Calculations on Ba2Rh4BiSb3 in P-4m2 with DFT (r2SCAN) yield a V_zz(Ba) of 2.12 ×10²¹ V/m², a Ba-site field-gradient asymmetry parameter of 0.39, a Ba quadrupolar coupling magnitude of 12.1 MHz, a highest nuclear quadrupole resonance frequency of barium of 6.20 MHz, a V_zz(Bi) of -49.8 ×10²¹ V/m² and a Bi-site field-gradient asymmetry parameter of 0.00.
With DFT (r2SCAN), we obtain for tetragonal Zr2MnAl in P4/mmm an average QTAIM atomic volume of Zr of 17.8 Å3, an average QTAIM atomic volume of Mn of 19.6 Å3 and an average QTAIM atomic volume of Al of 21.4 Å3.